BaGdF5 (C2/c)
functional: DFT-r2SCAN
hole effective mass at 3° from [10−1]: 7.7 m_e
hole effective mass at 13° from [101]: 15 m_e

monoclinic RbNaMgO2 (C2/c)
functional: DFT-r2SCAN
mh* along b: 4.7 m_e
hole effective mass at 3° from the a axis: 6.2 m_e
hole effective mass at 3 degrees from the direction perpendicular to the ab plane: 8.7 m_e

orthorhombic NaAgZnF4 (Imma)
functional: DFT-r2SCAN
hole mass parallel to the c-axis: 4.2 m_e
a-axis hole mass mh,a: 5.2 m_e
mh* along b: 38 m_e

trigonal ZnRe2O8 (zinc perrhenate) (P-3m1)
functional: r2SCAN+rVV10
valence-band hole effective mass within the ab plane: 3.0 m_e
hole mass parallel to the c-axis: 3.6 m_e

monoclinic AcWO4F (C2/m)
functional: DFT-r2SCAN
hole effective mass at 20 degrees from the direction perpendicular to the ab plane: 12 m_e
hole effective mass at 9° from [10−1]: 18 m_e

rhombohedral RbNa2SbCl6 (R3)
functional: r2SCAN+rVV10
valence-band hole effective mass within the ab plane: 16 m_e
hole mass parallel to the c-axis: 37 m_e

LiCu5Br12 (C2/m)
functional: r2SCAN+rVV10
mh* along b: 1.4 m_e
m* of holes at 6° from the c-axis: 4.1 m_e
effective mass of holes at 6° to the bc-plane normal: 41 m_e

monoclinic Cs3Er2PuS6 (C2/m)
functional: r2SCAN+rVV10
a-axis hole mass mh,a: 37 m_e
mh* along b: 46 m_e

w-boron arsenide
functional: DFT-r2SCAN
valence-band hole effective mass within the ab plane: 0.33 m_e
hole mass parallel to the c-axis: 0.52 m_e

tetragonal Cs2AuHI6 (I4/mmm)
functional: r2SCAN+rVV10
valence-band hole effective mass within the ab plane: 1.3 m_e
hole mass parallel to the c-axis: 1.2 m_e

rhombohedral NaBiF6 (sodium hexafluorobismuthate) (R-3)
functional: DFT-r2SCAN
valence-band hole effective mass within the ab plane: 28 m_e

orthorhombic NaAlSeS (I212121)
functional: DFT-r2SCAN
hole mass parallel to the c-axis: 1.1 m_e
a-axis hole mass mh,a: 1.8 m_e
mh* along b: 3.5 m_e